A Ga atom (bonded to 4 O; 2.69 Å from the defect) at interstitial H (charge +1; as a hydroxyl; nearest metals Zn at 2.3 Å, Zn at 2.4 Å, Zn at 2.5 Å, In at 2.5 Å and In at 2.7 Å) in amorphous form of InGaZnO4 was studied in DFT-r2SCAN (remark: such values missed their lab check; a learned potential made the glass), where its ⁷¹Ga C_Q equals 16.5 MHz and its EFG tensor asymmetry equals 0.46.